Computed values

Task: estimate the r2SCAN molecular dynamics result for one impact of a neutral 15 eV He atom on bare W(100) (incident along the normal, on a line that passes 1.41 Å from W at the top and 1.74 Å from W at the top, slab at 0 K) (remark: one trajectory, not a mean).
Answer: final kinetic energy Ek of the atoms left behind after a 103 fs simulation 0.94 eV, increase in potential energy at the end of the 103 fs run 0.93 eV and energy lost to the surrounding solid (modeled as damping) by the end of the simulation at 103 fs 0.06 eV

Q: What does r2SCAN molecular dynamics give for one impact of a neutral 15 eV Ar atom on clean (111)-oriented copper surface (incident along the normal, on a line that passes 0.71 Å from Cu at the top and 1.90 Å from Cu at the top, slab at 0 K) (remark: one trajectory, not a mean)?
A: The final kinetic energy Ek of the atoms left behind after a 205 fs simulation is 5.46 eV, the increase in potential energy at the end of the 205 fs run is 3.73 eV and the energy lost to the surrounding solid (modeled as damping) by the end of the simulation at 205 fs is 1.91 eV.

Q: What does r2SCAN molecular dynamics give for one impact of a neutral 50 eV Ne atom on bare monoclinic HfO2(-111) (incident along the normal, aimed at a point 0.1 Å from the highest Hf atom, on a line that passes 1.69 Å from O at the top and 0.10 Å from Hf 0.9 Å below the top, slab at 0 K) (remark: the pseudopotentials make the closest collision's repulsion too high; one trajectory, not a mean)?
A: The final kinetic energy Ek of the atoms left behind after a 152 fs simulation is 5.85 eV, the increase in potential energy at the end of the 152 fs run is 11.69 eV and the energy lost to the surrounding solid (modeled as damping) by the end of the simulation at 152 fs is 0.62 eV.

Q: What does r2SCAN molecular dynamics give for one impact of a neutral 35 eV Ar atom on (100)-oriented Si slab with a 2×1 reconstruction and every dimer atom singly terminated by Cl (incident along the normal, on a line that passes 1.91 Å from Si 1.2 Å below the top and 0.14 Å from Si 2.5 Å below the top, slab at 0 K) (remark: the slab is thin for this impact; one trajectory, not a mean)?
A: The final kinetic energy Ek of the atoms left behind after a 561 fs simulation is 2.84 eV, the increase in potential energy at the end of the 561 fs run is 13.22 eV and the energy lost to the surrounding solid (modeled as damping) by the end of the simulation at 561 fs is 9.56 eV.

Task: estimate the r2SCAN molecular dynamics result for one impact of a neutral 4 eV Xe atom on clean (111)-oriented platinum surface (incident angle 45° (0° = normal), undeflected path 1.08 Å from one Pt and 1.87 Å from a second, both in the topmost layer, sample at 0 K) (remark: one trajectory, not a mean).
Answer: final kinetic energy Ek of the atoms left behind after a 461 fs simulation 0.44 eV, increase in potential energy at the end of the 461 fs run 0.71 eV and energy lost to the surrounding solid (modeled as damping) by the end of the simulation at 461 fs 0.35 eV